First-principles data

r2SCAN run on additional cobalt atom in the amorphous Y2Si2O7 matrix, charge +2, Fermi level at mid-gap, mean over cells' lowest sites (remark: not checked against measurements; a learned potential made the glass) finished: solution energy (against bulk Co) = 1.30 eV, solution energy (against a free Co atom) = -3.33 eV
TASK on r2SCAN geometries run on InGaZnO4 (R3m) with Mn on 11.1% of the Ga sites (1.4×10²¹ cm⁻³), crystal with Ga and Zn in separate layers, periodic array of neutral dopants, at the undoped r2SCAN lattice, no spin-orbit coupling (remark: not checked against measurements; other states lie between the host-like edges) finished: calculated gap between the doped cell's filled and empty bands (at the sampled k-points) = 1.926 eV
PBEsol ΔSCF on HSE06 geometries run on amorphous HfO2 on amorphous Al2O3, O atom (bonded to 4 Hf at 2.02 to 2.19 Å; 1.9 Å from the defect's centre; 1.6 Å into the amorphous HfO2 from the interface) at an O vacancy (charge +2; 0.5 Å into the amorphous HfO2 from the interface) in a stack (remark: atoms' shifts narrowly missed their lab check; one small model of the interface; includes a wider rearrangement of the stack; atoms move off their sites) finished: core-level O 1s binding-energy shift (relative to the same atom without the defect) = 0.72 eV, initial-state part of the O 1s shift (relative to the same atom without the defect) = 0.60 eV, final-state (screening) part of the O 1s shift (relative to the same atom without the defect) = 0.12 eV
HSE06 ΔSCF on r2SCAN+rVV10 geometries run on hydroxylated (-111) surface of monoclinic ZrO2 with 4.5 bridging OH groups per nm², Cl atom (bonded to Zr of the surface; accepting 2 H bonds from O) of reacted SOCl2 (split into OS (on O and Zr), HCl (with H from the slab, on Zr) and Cl (on Zr)), coverage 0.75 per nm² (remark: not checked against measurements; other products may be lower) finished: core-level Cl 2p3/2 binding-energy shift (relative to Cl bonded to S in gaseous SOCl2) = -4.28 eV
HSE06 run on ordered Hf0.5Zr0.5O2 in Pc, monoclinic, vacancy on the Zr sublattice complexed with a vacancy on the O sublattice, on the O site with 1 Hf + 2 Zr neighbours at a mean 2.11 Å, net spin 1 μB at charge -1 and 0 μB at charge -2 (remark: one charge is never the lowest (negative U); such values missed their lab check) finished: relaxation energy (charge -1, from the geometry of charge -2) = 1.22 eV, Huang Rhys factor (charge -1, from the geometry of charge -2) = 36, effective phonon energy (charge -1, along the -1/-2 configuration coordinate) = 28 meV, relaxation energy (charge -2, from the geometry of charge -1) = 1.57 eV, Huang Rhys factor (charge -2, from the geometry of charge -1) = 47, effective phonon energy (charge -2, along the -1/-2 configuration coordinate) = 29 meV
rev-vdW-DF2 run on ZrSSe(S-Zr-Se)/SnS2 on sliding AbC AbC → AbC BcA, ZrSSe on top and its atoms listed from the bottom, sites lettered from the bottom, anions in capitals, strained to a common lattice (remark: not checked against measurements; sensitive to the choice of valence shells) finished: interlayer binding energy (in AbC AbC stacking) = 18.30 meV/Å², sliding barrier (out of AbC AbC stacking) = 26.67 meV per unit cell, sliding barrier per area (out of AbC AbC stacking) = 2.256 meV/Å², sliding barrier (out of AbC BcA stacking) = 5.97 meV per unit cell, peak interlayer shear stress (out of AbC AbC stacking) = 440 MPa
r2SCAN with a full core hole run on a-InGaZnO (In:Ga:Zn = 2:1:3), O atom (neighbours Zn at 1.90 Å (which has 4 O), Ga at 1.92 Å (4 O), Zn at 1.96 Å (4 O), In at 2.27 Å (6 O); 2.8 Å from the defect) at an O vacancy (charge +2; the missing O was bonded to 2 In and 1 Zn; nearest metals Zn at 2.4 Å, Zn at 2.6 Å, In at 2.7 Å, In at 3.0 Å and In at 3.1 Å) (remark: such values missed their lab check; a learned potential made the glass) finished: shift of the onset of the O K-edge absorption (relative to the same atom without the defect) = -0.40 eV, shift of the centroid of the O K-edge absorption (relative to the same atom without the defect) = -0.25 eV
harmonic transition-state theory on optB88-vdW//rev-vdW-DF2 run on dissociation of adsorbed O2 into 2 adsorbed O on Rh(211) precovered with 1.7 MeCp per nm², 1.78 nm² cell (remark: the same calculation in rev-vdW-DF2 missed its lab check on clean surfaces' barriers; the layer has a lower arrangement that the search missed; counts from the reactant's rearranged layer; the top may be too high, as its layer is in a higher form than the reactant's; any barrier to entering the layer is left out) finished: log10 of the reaction probability per collision from the gas (300 °C, if the layer doesn't block it) = 0.0
r2SCAN+rVV10 run on an α-In2Se3-type monolayer of Al2SeTe2 (Se-Al-Te-Al-Te from the bottom), relaxed from a polar start, fourfold metal below and sixfold above (remark: another form is lower than the polar one) finished: lattice constant = 3.960 Å
ωB97M-V//ωB97X-D3(BJ) (ωB97X-V for some structures) run on RuCl4 + HI → RuHCl4I (gas phase, oxidative addition) (remark: this method missed its lab check on transition metals' reaction enthalpies; a ground state's spin is unsure; spin-contaminated; a species has a lower, rearranged form) finished: reaction enthalpy at 298 K = 113.3 kJ/mol, Gibbs energy of reaction at 100 °C and 1 bar = 159.6 kJ/mol, Gibbs energy of reaction at 200 °C and 1 bar = 171.8 kJ/mol, Gibbs energy of reaction at 300 °C and 1 bar = 183.8 kJ/mol, Gibbs energy of reaction at 400 °C and 1 bar = 195.6 kJ/mol
HSE06 run on ordered AlSb0.75As0.25 in P-43m, cubic, Sn atom occupying an As lattice site, an ordered alloy finished: distance from the Sn atom to its nearest neighbour, Al (charge 0) = 2.64 Å, displacement of the Sn atom from the lattice site (charge 0) = 0.08 Å
DD-RSH-CAM run on α-GeSe in Pnma, orthorhombic, Sr atom occupying a Ge lattice site finished: distance from the Sr atom to its nearest neighbour, Se (charge 0) = 3.00 Å, displacement of the Sr atom from the lattice site (charge 0) = 0.53 Å